Computed values

compound	symmetry	case	method	remark	result	experimental value
wurtzite ZnS with Mg on 4.17% of the cation sites	-	stress-free, one quasi-random Zn46Mg2S48 cell	r2SCAN+rVV10	not checked against measurements	unit-cell dimension a 3.800 angstrom; unit-cell parameter c 6.236 angstrom	-
rock salt GaN with Sr on 4.17% of the cation sites and Zr on 4.17% of the cation sites	-	stress-free, one quasi-random Ga44Sr2Zr2N48 cell	r2SCAN	not checked against measurements	unit-cell dimension a 4.296 angstrom	-
zinc blende AlN with Ga on 16.7% of the cation sites and Gd on 16.7% of the cation sites	-	stress-free, one quasi-random Al32Ga8Gd8N48 cell	LDA	not checked against measurements	unit-cell dimension a 4.505 angstrom	-
polar orthorhombic (Pca21) Hf0.25Zr0.75O2 with Ca on 6.25% of the cation sites and compensating vacancies on 3.12% of the O sites	-	stress-free, one quasi-random Zr23Hf7Ca2O62 cell	PBEsol	not checked against measurements	unit-cell dimension a 5.257 angstrom; b 5.047 angstrom; unit-cell parameter c 5.105 angstrom	-
NaCl-type GaN with 16.7% Li and 16.7% Ta substitution on the cation sublattice	-	stress-free, one quasi-random Ga32Li8Ta8N48 cell	r2SCAN+rVV10	not checked against measurements	unit-cell dimension a 4.265 angstrom	-
BaTiO<sub>3</sub> perovskite (2 Gd_Ba + 1 Ba vacancy per 8 f.u.)	-	lowest arrangement found, stress-free, space group P4mm, pseudocubic axes a ≤ b ≤ c	PBEsol	not checked against measurements; functionals give different forms of the perovskite cell	length of lattice vector a 3.858 angstrom; lattice constant b 3.858 angstrom; c-axis length 4.199 angstrom; cell volume divided by the number of formula units 62.50 Å³; average bond angle at anions shared by neighboring octahedra 160.9 deg	-
Nd/Al co-doped BaTiO<sub>3</sub> perovskite (2 Nd replacing Ba and 2 Al replacing Ti per 8 f.u.)	-	one quasi-random cell, stress-free, space group Cm, pseudocubic axes a ≤ b ≤ c	LDA	not checked against measurements	length of lattice vector a 3.887 angstrom; lattice constant b 3.893 angstrom; c-axis length 3.893 angstrom; cell volume divided by the number of formula units 58.89 Å³; average bond angle at anions shared by neighboring octahedra 175.6 deg; maximum deviation from 90° of the angles between lattice vectors 0.1 deg	-
NaCl-type GaN with 8.33% Li and 16.7% Si substitution on the cation sublattice	-	stress-free, one quasi-random Ga36Si8Li4N48 cell	PBEsol	not checked against measurements	unit-cell dimension a 4.183 angstrom	-
ZnTe	F-43m	-	r2SCAN	-	length of lattice vector a 6.116 angstrom	a = 6.102 Å (zincblende)
layered hexagonal AlN alloyed with Ca and Ti (8.33% and 8.33% of the cation sublattice, respectively), flat layers imposed	-	clamped to the wurtzite phase's (0001) plane at 0% biaxial strain, one quasi-random Al40Ca4Ti4N48 cell	r2SCAN	not checked against measurements	unit-cell dimension a 3.184 angstrom; unit-cell parameter c 4.489 angstrom	-
layered hexagonal AlN alloyed with Zn and Ti (8.33% and 8.33% of the cation sublattice, respectively), flat layers imposed	-	clamped to the wurtzite phase's (0001) plane at +1% biaxial strain, one quasi-random Al40Zn4Ti4N48 cell	r2SCAN+rVV10	not checked against measurements	unit-cell dimension a 3.169 angstrom; unit-cell parameter c 4.407 angstrom	-
NaCl-type Al<sub>0.75</sub>Sc<sub>0.25</sub>N with 4.17% Ca and 4.17% Si substitution on the cation sublattice	-	stress-free, one quasi-random Al32Sc12Si2Ca2N48 cell	LDA	not checked against measurements	unit-cell dimension a 4.164 angstrom	-
cation–anion codoped Pca2₁ ZrO<sub>2</sub> (Sc on 6.25% of cation sites, Cl on 3.12% of anion sites)	-	stress-free, one quasi-random Zr30Sc2O62Cl2 cell	LDA	not checked against measurements	unit-cell dimension a 5.237 angstrom; b 5.040 angstrom; unit-cell parameter c 5.050 angstrom	-
perovskite-structured PbTiO<sub>3</sub>	-	(110) film at 0% biaxial strain, space group P1, pseudocubic axes a ≤ b	r2SCAN+rVV10	not checked against measurements	length of lattice vector a 3.867 angstrom; lattice constant b 4.095 angstrom; c-axis length 3.986 angstrom; cell volume divided by the number of formula units 63.12 Å³; average bond angle at anions shared by neighboring octahedra 167.1 deg; maximum deviation from 90° of the angles between lattice vectors 0.2 deg	-